DFT results

## InN3ScY in P3m1, trigonal
PBE results
c33: 325.8 GPa
c44: 79.08 GPa

## Au3RbSe2 in P-3m1, trigonal
vdW-DF-cx results
remark: doubtful: it relaxed to a cell whose proportions differ from the given one's by over 8%
c33: 30.10 GPa
c44: 20.16 GPa
VRH Poisson's ratio: 0.286
polycrystalline P-wave velocity: 2.252 km/s
transverse elastic wave velocity in the polycrystal: 1.233 km/s
elastic-constant Debye temperature TD: 136.3 K